Calculated properties

crystal; symmetry; case; functional; result
Sr₂ScO₃F; P4/nmm; (001)-oriented surface, F termination above Sr; r2SCAN; F surface-atom displacement along the outward normal, referenced to the slab center -0.07 Å
NdOs2Si2; I4/mmm; (101) surface, ending in Si over Os; r2SCAN; Si surface-atom displacement along the outward normal, referenced to the slab center -0.02 Å
Hf2ZrN2; R-3m; (0001) surface, ending in Hf over N; r2SCAN; Hf surface-atom displacement along the outward normal, referenced to the slab center -0.03 Å
CoHfF₆; R-3m; (01-12)-oriented surface, a half-occupied layer of F termination above CoHfF₄; r2SCAN+U; F surface-atom displacement along the outward normal, referenced to the slab center 0.02 Å
GdMg3; Fm-3m; (111) surface, ending in half a plane of Mg over Mg and Gd; r2SCAN; Mg surface-atom displacement along the outward normal, referenced to the slab center -0.29 Å
ordered Mg₀.₅Zn₀.₅O; P3m1; (11-20)-oriented surface, MgZnO₂ termination above MgZnO₂; r2SCAN; "Mg surface-atom displacement along the outward normal, referenced to the slab center -0.08 Å; Zn surface-atom displacement along the outward normal, referenced to the slab center -0.28 Å; O surface-atom displacement along the outward normal, referenced to the slab center -0.02 Å"
Sr3Se2S; P-3m1; (10-12) surface, ending in Sr3Se2S over Sr3Se2S; r2SCAN+rVV10; "Sr surface-atom displacement along the outward normal, referenced to the slab center -0.06 Å; Se surface-atom displacement along the outward normal, referenced to the slab center 0.05 Å; S surface-atom displacement along the outward normal, referenced to the slab center -0.06 Å"
Dy₂O₂(CN₂); P-3m1; (0001)-oriented surface, O termination above Dy; r2SCAN; O surface-atom displacement along the outward normal, referenced to the slab center 0.04 Å
BaNb₂O₆; Pbam; (120)-oriented surface, a half-occupied layer of BaO₂ termination above O; r2SCAN; "O surface-atom displacement along the outward normal, referenced to the slab center -0.05 Å; Ba surface-atom displacement along the outward normal, referenced to the slab center -0.50 Å"
ZrFe₂Si₂; I4/mmm; (101)-oriented surface, Si termination above Fe; r2SCAN; Si surface-atom displacement along the outward normal, referenced to the slab center -0.06 Å
LaCr₄Al₈; I4/mmm; (110)-oriented surface, a half-occupied layer of LaCr₂ termination above 2 Al; r2SCAN; "La surface-atom displacement along the outward normal, referenced to the slab center -0.07 Å; Cr surface-atom displacement along the outward normal, referenced to the slab center -0.12 Å"
Sr₃ZnTa₂O₉; P-3m1; (10-11)-oriented surface, a half-occupied layer of ZnO₂ termination above SrO; r2SCAN; Zn surface-atom displacement along the outward normal, referenced to the slab center -0.56 Å
Mo₂C; P-31m; (10-10)-oriented surface, a half-occupied layer of Mo₂C termination above Mo₂C; r2SCAN; "C surface-atom displacement along the outward normal, referenced to the slab center 0.00 Å; Mo surface-atom displacement along the outward normal, referenced to the slab center -0.25 Å"
beta-K2SO4-type Cs₂ZnCl₄; -; (010)-oriented surface, a half-occupied layer of Cl termination above Cs₂ZnCl₂ and 2 Cl; r2SCAN+rVV10; Cl surface-atom displacement along the outward normal, referenced to the slab center -0.12 Å
SrCuO2; Cmcm; (010) surface, ending in O over Sr; r2SCAN; O surface-atom displacement along the outward normal, referenced to the slab center -0.01 Å
MnFeGe; P-3m1; (10-10)-oriented surface, a half-occupied layer of Mn termination above FeGe; r2SCAN; Mn surface-atom displacement along the outward normal, referenced to the slab center -0.20 Å